Simulation summary

1. gaseous TeCl(NiPr2), name: chloro(diisopropylamido)tellurium: G0W0@ωB97X-D3(BJ)//ωB97X-D3(BJ) (remark: not checked against measurements) binding energy of the occupied level numbered 20 from the HOMO, degenerate sets counted once 23.6 eV, binding energy of the occupied level numbered 21 from the HOMO, degenerate sets counted once 24.5 eV, binding energy of the occupied level numbered 22 from the HOMO, degenerate sets counted once 25.0 eV, binding energy of the occupied level numbered 23 from the HOMO, degenerate sets counted once 28.1 eV
2. gaseous SiCl3(NiPr2), name: trichloro(diisopropylamino)silane: G0W0@ωB97X-D3(BJ)//ωB97X-D3(BJ) (remark: not checked against measurements) binding energy of the occupied level numbered 20 from the HOMO, degenerate sets counted once 20.3 eV, binding energy of the occupied level numbered 21 from the HOMO, degenerate sets counted once 22.6 eV, binding energy of the occupied level numbered 22 from the HOMO, degenerate sets counted once 23.8 eV, binding energy of the occupied level numbered 23 from the HOMO, degenerate sets counted once 25.1 eV, binding energy of the occupied level numbered 24 from the HOMO, degenerate sets counted once 25.2 eV, binding energy of the occupied level numbered 25 from the HOMO, degenerate sets counted once 26.1 eV